First-principles data

When TmNiAl2 in Cmcm is calculated with r²SCAN, the perceptual lightness L* is 78, the CIE 1976 a* coordinate is 2, the b* is 0.00 and the colour coordinate C* (CIELAB) is 2.
When Y2FeNpO8 in Cmmm is calculated with r²SCAN+U, the volume per atom is 13.7 A^3/atom.
We ran r²SCAN+rVV10 on Gd2SiAt2 in P-3m1 and found that its V_zz at the At nucleus is 10.0 ×10²¹ V/m² and its asymmetry parameter η of the At EFG tensor is 0.01.
We ran r²SCAN on Hf3ZnN in Cmcm and found that its Hf 5d orbital occupancy per atom is 3.0, its DOS-weighted average of E − E_F over occupied Hf 5d states is -2.25 eV, its Zn 3d orbital occupancy per atom is 9.9, its DOS-weighted average of E − E_F over occupied Zn 3d states is -7.32 eV, its N 2p orbital occupancy per atom is 4.1 and its DOS-weighted average of E − E_F over occupied N 2p states is -5.37 eV.
We ran r²SCAN shifted to the HSE06 gap on BaReO4Cl in Pmn21 and found that its direct absorption onset at α = 1 μm⁻¹ is 4.96 eV, its calculated absorption threshold measured from the band-gap energy is 0.19 eV, its direct absorption onset at α = 10 μm⁻¹ is 5.28 eV, its absorption coefficient at 589 nm from direct transitions is 0.00 per μm and its ideal solar cell efficiency for a 0.5 μm thick absorber with direct absorption only is 0.0 %.
When Ca4MgGa2 in R-3m is calculated with r²SCAN, the Ga 4s orbital occupancy per atom is 1.6, the DOS-weighted average of E − E_F over occupied Ga 4s states is -5.61 eV, the Ga 4p orbital occupancy per atom is 3.8 and the DOS-weighted average of E − E_F over occupied Ga 4p states is -0.93 eV.
When ZrS2 in R-3m is calculated with r²SCAN+rVV10, the V_zz at the Zr nucleus is -0.36 ×10²¹ V/m², the asymmetry parameter η of the Zr EFG tensor is 0.00, the Zr quadrupolar coupling magnitude is 1.55 MHz, the highest Zr NQR frequency is 0.466 MHz, the V_zz at the S nucleus is -0.21 ×10²¹ V/m² and the asymmetry parameter η of the S EFG tensor is 0.00.
We ran r²SCAN on TiNi3Zn2 in P-3m1 and found that its bulk modulus B_0 is 173 GPa.